Compound  System  Method  Remark  Result
bare W(110)  reaction Hf(NMe2)4 → C8H23HfN4* + H* (by C-H scission; Hf(NMe2)4 = tetrakis(dimethylamido)hafnium) at a full inhibitor layer of (dimethylamino)trimethylsilane (bound by SiMe3(NMe2) → SiC5H14N* + ½ H2; 2.0 per nm²), 1.48 nm² cell  rev-vdW-DF2//r2SCAN+rVV10  not checked against measurements; an unconfirmed saddle; the inhibitors move aside, over an unknown barrier  energy of the transition state with respect to the separated reactants 0.42 eV; activation barrier relative to the adsorbed state 0.99 eV; shift of the transition-state energy by the inhibitor, inhibited less uninhibited surface, each at its best site 3.46 eV
amorphous SiO2 surface with an OH density of 4.1 nm⁻²  reaction O-H* + HfCp(OMe)3 → O-Hf(C5H5)(OMe)2* + MeOH (HfCp(OMe)3 = (cyclopentadienyl)trimethoxohafnium) at a full inhibitor layer of bis(dimethylamino)dimethylsilane (bound by SiMe2(NMe2)2 + H* → SiC4H12N* + C2H7N; 2.1 per nm²), 1.45 nm² surface unit cell  rev-vdW-DF2//r2SCAN+rVV10  not checked against measurements; one patch of a glass that a learned potential made; the slab has a lower form  energy of the transition state with respect to the separated reactants 0.17 eV; activation barrier relative to the adsorbed state 0.78 eV; shift of the transition-state energy by the inhibitor, inhibited less uninhibited surface, each at its best site 1.17 eV; energy change of reaction from isolated reactants to adsorbed products -0.30 eV; reaction energy from the separated reactants to the separated products 0.05 eV
amorphous Al2O3 surface with an OH density of 7.2 nm⁻²  reaction Ru(tmm)(CO)3 → Ru(tmm)(CO)2* + CO (Ru(tmm)(CO)3 = tricarbonyl(trimethylenemethane)ruthenium) at a full inhibitor layer of aniline (bound by aniline + OH* → C6H6N* + H2O; 4.5 per nm²), less one molecule per cell,, 1.11 nm² surface unit cell  r2SCAN+rVV10  not checked against measurements; from a constrained structure, not a true saddle; one patch of a glass that a learned potential made; the slab has a lower form  energy of the transition state with respect to the separated reactants 3.19 eV; activation barrier relative to the adsorbed state 3.71 eV; shift of the transition-state energy by the inhibitor, inhibited less uninhibited surface, each at its best site 2.40 eV
amorphous HfO2 surface with an OH density of 6.7 nm⁻²  reaction O-[C3H9Si]* + HfCp2Cl2 → O-Hf(C5H5)2Cl* + [C3H9Si]Cl (HfCp2Cl2 = dichlorobis(cyclopentadienyl)hafnium) at a full inhibitor layer of (dimethylamino)trimethylsilane (bound by SiMe3(NMe2) + H* → SiC3H9* + C2H7N; 2.5 per nm²), 1.19 nm² surface unit cell  HSE06-D3(BJ)//r2SCAN+rVV10  not checked against measurements; a higher saddle may lie on the way; an unconfirmed saddle; one patch of a glass that a learned potential made  energy of the transition state with respect to the separated reactants 2.53 eV; activation barrier relative to the adsorbed state 3.48 eV
bare Ru(0001)  reaction HfCp(NMe2)3 → Hf(C5H5)(NMe2)2* + NMe2* (HfCp(NMe2)3 = (cyclopentadienyl)tris(dimethylamido)hafnium) at a full inhibitor layer of acetic acid (bound by AcOH → C2H3O2* + ½ H2; 7.6 per nm²), 1.57 nm² cell  r2SCAN+rVV10  not checked against measurements; a structure isn't fully relaxed; a surface atom is drawn up, over an unknown barrier; from a constrained structure, not a true saddle  energy of the transition state with respect to the separated reactants 6.68 eV; activation barrier relative to the adsorbed state 7.28 eV; shift of the transition-state energy by the inhibitor, inhibited less uninhibited surface, each at its best site 9.17 eV
amorphous Si3N4 with surface densities of 4.3 NH2 and 4.3 NH per nm²  reaction N-H* + MoO2Cl2 → N-MoO2Cl* + HCl at a full inhibitor layer of acetylacetone (enol) (bound by Hacac + NH2* → C5H7O2* + NH3; 3.4 per nm²), 1.16 nm² surface unit cell  rev-vdW-DF2//r2SCAN+rVV10  not checked against measurements; from a constrained structure, not a true saddle; its edge-sharing tetrahedra may be unusually reactive; one patch of a glass that a learned potential made; the slab has a lower form  energy of the transition state with respect to the separated reactants 3.05 eV; activation barrier relative to the adsorbed state 3.89 eV